Computed values

Ge₁₇Se₂ [P4̄m2, No. 115] by r2SCAN+rVV10 => formation energy 0.0 eV/atom
Hf3ZrN2 [C2/m] by r2SCAN => formation energy -1.4 eV/atom
Sc5Te4Se4 [R3m] by r2SCAN+rVV10 => formation energy -1.6 eV/atom
CaB₂C₄ [Amm2, No. 38] by HSE06 => formation energy -0.3 eV/atom
Ni₂₀Ca₃Ge₆ [Fm3̄m, No. 225] by r2SCAN => formation energy -0.1 eV/atom
Be₂Ni₃ [I4/mmm, No. 139] by r2SCAN => formation energy -0.4 eV/atom
weberite-type TaLa₃O₇ by r2SCAN => formation energy -3.6 eV/atom
Er2Ti2O7 [Fd-3m] by r2SCAN+U => formation energy -3.7 eV/atom
TiCu₄S₄ [I4̄2m, No. 121] by HSE06 => formation energy -0.8 eV/atom
CdRhO3 [R-3] by r2SCAN => formation energy -1.0 eV/atom
Zr₈Hg₄N₇ [P3̄m1, No. 164] by r2SCAN => formation energy -1.4 eV/atom
PbSb₃N₃₆ [P1, No. 1] by r2SCAN+rVV10 => formation energy 0.6 eV/atom
CoRuAlSi [F-43m] by r2SCAN => formation energy -0.6 eV/atom
Ce₈ON₇ [Fm3̄m, No. 225], no spin by r2SCAN => formation energy -1.9 eV/atom
AlGa₂ScCa₄O₁₀ [P2₁/c, No. 14] by PBEsol => formation energy -2.8 eV/atom
AlIn₃O₆ [Pna2₁, No. 33] by r2SCAN => formation energy -2.2 eV/atom